Simulation summary

Crystal, Symmetry, Case, Functional, Remark, Result, measured
Ag5Ca, F-43m, -, mBEEF, -, density of states within about 0.2 eV of the Fermi level 0.404 states/eV per atom, -
AlInTi4C2, P-6m2, -, GGA-PBEsol, -, lowest optical phonon at the zone centre (negative if imaginary) 82.53 cm⁻¹; resistivity from phonons at 300 K (in the basal plane) 8.480 μΩ cm; resistivity from phonons at 300 K (along c) 47.30 μΩ cm; electron-phonon coupling constant λ 0.137; electrons' mean free path at 300 K 17.26 nm, -
ScCsSe2, R3m, -, DFT-LDA, -, hole mass (harmonic mean over directions) 0.427 m_e, -
Cs2SI4, I4/mmm, -, GGA-PBEsol, -, formation energy -1.02 eV/atom, -
BeCu2SnTe4, I-4, "-2.4% uniaxial strain along [100], other dimensions held", HISS, -, theoretical band gap 1.16 eV, -
Al2Ga2PbBaSe8, P422, -, rVV10, doubtful: it includes the strain energy of another functional's geometry, energy of mixing from PbGaAlSe4 and BaGaAlSe4 in the P4/nbm structure 2.226 meV/atom, -
ilmenite-type lithium metaniobate, R-3, +4.5% shear deformation between [1-100] and [11-20], WC, -, theoretical smallest direct gap 3.914 eV, "unstrained LiNbO3 (R3c): smallest direct gap = 4.0 eV (single crystal, 298 K, direct transition)"
AuCs2As, Cmcm, (001)-plane biaxial strain: +0.75%, GGA-PBEsol, -, volume 35.3 Å³/atom, -
ZnMg5O6, P4/mmm, (001)-plane biaxial strain: +3%, RS-DDH, -, theoretical band gap 5.64 eV, -
LiCsGeF6, P312, "under biaxial strain of +3% in the (0001) plane, other dimensions fixed", HSE, -, theoretical band gap 8.37 eV, -
Sc2Sr3O5Se, P4/mmm, -, r2SCAN+D3(BJ)-ATM, -, formation energy -3.32 eV/atom, -
NaBC, P-6m2, -, PBEsol+D3(BJ), -, bulk modulus 147 GPa, -
Sn4Cu2Pd, R-3m, -, SevenNet-0 (machine-learned potential), -, elastic constant C44 20.48 GPa; Poisson's ratio (Hill average) 0.410; longitudinal speed of sound in a polycrystal 3.357 km/s; transverse speed of sound in a polycrystal 1.312 km/s; elastic Debye temperature 160.1 K, -
Al4RhLaSi2, P4/mmm, -, DFT-LDA, -, density of states within about 0.2 eV of the Fermi level 0.300 states/eV per atom, -
Mo3Ta2Ti, P4/mmm, -, HSE, -, volume 16.2 Å³/atom, -
Mo4RuNb, Cmm2, -, r²SCAN, -, density 10.20 g/cm³; mean distance to the nearest neighbour 2.684 Å; lattice constant a 3.174 Å; lattice constant b 4.458 Å; lattice constant c 13.30 Å; mean distance from the Ru site to its 8 nearest neighbours 2.690 Å, -
wurtsalt ZnZrN2, P3m1, -1.5% biaxial strain in the (0001) plane, r²SCAN, -, volume 12.0 Å³/atom, -
Cu2CdSiSe2Te2, Fmm2, -, r²SCAN, -, hole mass (harmonic mean over directions) 0.276 m_e, -
Ga3PAs2, Cmc21, -, AK13, -, theoretical smallest direct gap 1.800 eV, -
ZrY2MgN4, I-42m, same cell size and shape as MgIn2ZrN4, GGA-PBEsol, without LO-TO splitting, highest zone-center phonon frequency 714 cm-1, -
CaAgIn, I4/mmm, -, WC, -, theoretical band gap 0.00 eV, -
AgSrO2, P4/mmm, under uniaxial strain of +0.8% in the [001] direction, HISS, -, theoretical band gap 0.00 eV, -
AgTi3Mg2, P4/mmm, -, PET-OMat-S (machine-learned potential), without LO-TO splitting, highest zone-center phonon frequency 291 cm-1, -
FeNiCo2Ge8, Immm, -, SevenNet-l3i5 (machine-learned potential), doubtful: it relaxed to a cell whose proportions differ from the given one's by over 8%, highest zone-centre vibration of the computed cell 335.3 cm⁻¹; energy of mixing from FeCoGe4 and NiCoGe4 in the Cmmm structure 4.259 meV/atom, -
MoS3, Imma, -, WC, -, density of states within about 0.2 eV of the Fermi level 0.711 states/eV per atom, -
InRbF2Cl2, P4/mmm, -, HSE, -, theoretical band gap 4.87 eV, -
AgAu2Nb, P4/mmm, -, r2SCAN+SOC, -, theoretical band gap 0.00 eV, -
Ga2InZr, I-4m2, -, WC, -, formation energy -0.46 eV/atom, -
In2Ga2AlSb5, Imm2, -, r2SCAN+D3(BJ)-ATM, -, hole mass (harmonic mean over directions) 0.082 m_e, -
Na5Sn2, R-3m, -, GGA-PBEsol, -, resistivity from phonons at 300 K (in the basal plane) 28.31 μΩ cm; resistivity from phonons at 300 K (along c) 49.03 μΩ cm; electron-phonon coupling constant λ 0.234; electrons' mean free path at 300 K 11.76 nm, -
Zn2LaBaSi2, P-3m1, (0001)-plane biaxial strain: +1%, HSE, -, "density of states within about 0.2 eV of the Fermi level 0.476 states/eV per atom; energy relative to the unstrained cell 2.374 meV/atom; mean in-plane stress, positive in tension 1.421 GPa", -
GaPt2TiSr, I-4m2, "under biaxial strain of -1.5% in the (001) plane, other dimensions fixed", r²SCAN, -, lowest optical phonon at the zone centre (negative if imaginary) 97.16 cm⁻¹, -